Task: estimate the PBE result for hexagonal ZrMoN₂ in P6̄m2 ((101̄0) plane strained biaxially by +2%) (remark: doubtful).
Answer: mean Fermi velocity 2.463 10⁵ m/s

Q: What does PBEsol give for rhombohedral CdMnO₂ in R3̄m ((0001) plane strained biaxially by +1.2%)?
A: The mean Fermi velocity is 2.414 10⁵ m/s and the largest spin moment on one atom is 4.345 μB.

Q: What does PBEsol give for L12 LuAl₃ (remark: doubtful)?
A: The mean Fermi velocity is 7.076 10⁵ m/s.

Q: What does PBEsol give for tetragonal WCoSi₂ in P4/mmm (remark: doubtful)?
A: The mean Fermi velocity is 3.680 10⁵ m/s.